Calculated properties

Q: What does r2SCAN ΔSCF on r2SCAN+rVV10 geometries give for a Mo atom (bonded to 5 Cl, and to Si and Co of the surface) of intact adsorbed MoCl5 on adsorbate-free CoSi2(111) cut to expose an intact Si-Co-Si sandwich layer (θ = 0.91 nm⁻²) (remark: its lab check passed, but had no case like this; its calibration, in a metal, may not carry over; at best metastable, as a reacted form is lower; about the mean of a spin-split line; less sure for a transition metal in a compound)?
A: The Mo 3d5/2 BE (vs. E_F, one-point calibration to experiment) is 228.40 eV.

Task: estimate the RPBE ΔSCF on r2SCAN+rVV10 geometries result for a surface Mo atom (bonded to 10 Mo, and to 2 C and Co of the adsorbate; 0.2 Å above the adsorbate-free surface's top heavy atom) beside intact adsorbed dicobalt hexacarbonyl tert-butylacetylene on bare Mo(110) (coverage 0.65 per nm²) (remark: its lab check passed, but had no case like this; partly dissociated, with a bond stretched by over 18%).
Answer: Mo 3d5/2 BE (vs. E_F, one-point calibration to experiment) 227.94 eV and Mo 3d5/2 CLS relative to the substrate component 0.04 eV

Task: estimate the PBEsol ΔSCF on r2SCAN+rVV10 geometries result for a Mo atom (bonded to 6 C) of intact adsorbed Mo(CO)6 on bare monoclinic HfO2(001) (coverage 0.95 per nm²) (remark: its lab check passed, but had no case like this; the surface is metastable, as it has a lower form; its calibration, in a metal, may not carry over; a bond of the surface opens; less sure for a transition metal in a compound).
Answer: Mo 3d5/2 BE (vs. E_vac of the adsorbate-free surface, one-point calibration to experiment) 233.31 eV